[DFT (PBEsol)] TiTaW₂Mo₄ (P4/mmm): C33 = 454.0 GPa, C44 = 98.28 GPa
[SevenNet-0 (machine-learned potential)] Mg₃SSeTe (P3m1): ΔEf = -1.15 eV atom⁻¹
[PET-OMAD-S (machine-learned potential)] tantalum pentoxide (Cmmm), -2% uniaxial strain along [010]: E_strained − E_unstrained = 4.378 meV/atom, axial stress under uniaxial loading (tensile positive) = -5.151 GPa
[PBE+D3(BJ)] LiBiO₂ (P4mm), +4.5% biaxial strain in the (100) plane, other dimensions held: static dielectric constant = 22.8